DFT results

According to r2SCAN+rVV10, tetragonal KGa3(112) on cubic MgSe(100) has a W_sep of 0.358 J/m2, a shortest distance across the interface of 2.46 Å and a dipole potential step across the interface of -0.0582 eV.
At the r2SCAN+rVV10 level, cubic InAs(110) on cubic PbS(110), fit 3 shows a W_sep of 0.952 J/m2, a shortest distance across the interface of 2.57 Å and a dipole potential step across the interface of 0.641 eV.
At the r2SCAN+rVV10 level, cubic ZnS(110) on cubic SrTiO3(110), fit 4 shows a W_sep of 0.546 J/m2, a shortest distance across the interface of 2.00 Å and a dipole potential step across the interface of 1.11 eV.
At the r2SCAN+rVV10 level, zinc-blende ZnTe(110) on SiC(110) (F-43m) shows a W_sep of 1.29 J/m2, a shortest distance across the interface of 2.04 Å and a dipole potential step across the interface of -0.367 eV.
According to r2SCAN+rVV10, hexagonal AlN(10-10) on tetragonal CsAgO(101), fit 3 has a W_sep of 1.20 J/m2, a shortest distance across the interface of 1.73 Å and a dipole potential step across the interface of 2.57 eV.
At the r2SCAN+rVV10 level, orthorhombic Ru5Si3(010) on tetragonal CaHI(001) (remark: this method failed a lab check: work of separation) shows a W_sep of 0.477 J/m2.
According to r2SCAN+rVV10, rock-salt MgO(100) on stannite Cu2CdGeTe4(001), fit 2 has a W_sep of 0.551 J/m2, a shortest distance across the interface of 2.01 Å and a dipole potential step across the interface of -1.14 eV.
According to r2SCAN+rVV10, hexagonal Ru(0001) on orthorhombic Co2Si(001) has a W_sep of 4.75 J/m2, a shortest distance across the interface of 2.34 Å and a work function difference (Ru minus Co2Si) of 0.270 eV.
According to r2SCAN+rVV10, hexagonal WS2(0001) on cubic HfO2(111) has a W_sep of 0.362 J/m2, a shortest distance across the interface of 3.14 Å and a dipole potential step across the interface of -0.0402 eV.
According to r2SCAN+rVV10, Fm-3m CaSe(100) on I41/amd Mg2NF(001) has a W_sep of 1.16 J/m2, a shortest distance across the interface of 2.50 Å and a dipole potential step across the interface of 0.515 eV.
According to r2SCAN+rVV10, I-42d SiO2(001) on P42/mnm SnO2(100) has a W_sep of 1.33 J/m2, a shortest distance across the interface of 1.67 Å and a dipole potential step across the interface of -0.0489 eV.
According to r2SCAN+rVV10, cubic SrTiO3(100) on orthorhombic BaTiO3(100) has a W_sep of 2.97 J/m2, a shortest distance across the interface of 1.92 Å and a dipole potential step across the interface of -2.76 eV.